DFT-r2SCAN run on elemental ruthenium [Fm-3m], vanadium on a ruthenium site at a coherent twin boundary (CTB) on (111) (remark: not checked against measurements; the reference site may not be converged) finished: E_seg at the site nearest the fault plane, negative for binding = -0.116 eV